First-principles data

non-crystalline In–Ga–Zn oxide with [In]:[Ga]:[Zn] = 1:3:6, random O atom, defect-free / LAK with a full core hole on r2SCAN geometries (remark: such values missed their lab check; a learned potential made the glass) / dispersion (1 s.d.) of oxygen K-edge X-ray absorption centroids across 32 sites 0.18 eV / site-averaged O K-edge NEXAFS centroid for the 4 atoms with a first coordination shell of 2 Ga and 1 Zn (528–548 eV window, 1 eV broadening, calibrated to the experimental peak position of ZnO) 538.62 eV / site-averaged O K-edge NEXAFS centroid for the 3 atoms with a first coordination shell of 1 Ga and 2 Zn (528–548 eV window, 1 eV broadening, calibrated to the experimental peak position of ZnO) 538.69 eV / site-averaged O K-edge NEXAFS centroid for the 5 atoms with a first coordination shell of 1 Ga and 3 Zn (528–548 eV window, 1 eV broadening, calibrated to the experimental peak position of ZnO) 538.58 eV / centroid of the O K-edge X-ray absorption spectrum between 528 and 548 eV, broadened by 1 eV, aligned to the experimental peak of ZnO and averaged over the 6 sites where O is coordinated by 1 In, 1 Ga and 2 Zn 538.51 eV / site-averaged O K-edge NEXAFS centroid for the 3 atoms with a first coordination shell of 1 In and 3 Zn (528–548 eV window, 1 eV broadening, calibrated to the experimental peak position of ZnO) 538.68 eV
non-crystalline In–Ga–Zn oxide with [In]:[Ga]:[Zn] = 3:1:1, random O atom, defect-free / r2SCAN with half a core hole (remark: such values missed their lab check; a learned potential made the glass) / dispersion (1 s.d.) of oxygen K-edge X-ray absorption centroids across 32 sites 0.31 eV / site-averaged O K-edge NEXAFS centroid for the 8 atoms with a first coordination shell of 2 In and 1 Ga (528–548 eV window, 1 eV broadening, calibrated to the experimental peak position of ZnO) 538.70 eV / centroid of the O K-edge X-ray absorption spectrum between 528 and 548 eV, broadened by 1 eV, aligned to the experimental peak of ZnO and averaged over the 3 sites where O is coordinated by 2 In, 1 Ga and 1 Zn 538.88 eV / spectral center of mass of the oxygen K-edge XAS within 528–548 eV, after 1 eV broadening and alignment to the measured ZnO peak, mean over the 5 oxygen sites 3-fold coordinated by indium 538.25 eV / site-averaged O K-edge NEXAFS centroid for the 7 atoms with a first coordination shell of 3 In and 1 Ga (528–548 eV window, 1 eV broadening, calibrated to the experimental peak position of ZnO) 538.66 eV / spectral center of mass of the oxygen K-edge XAS within 528–548 eV, after 1 eV broadening and alignment to the measured ZnO peak, mean over the 4 oxygen sites 4-fold coordinated by indium 538.42 eV